Simulation summary

- gaseous Ru(cymene), cymene: p-cymene: ωB97M-V//ωB97X-V (remark: the singlet is spin-contaminated, so the true gap may be twice this) energy of the singlet relative to the triplet 33.0 kJ/mol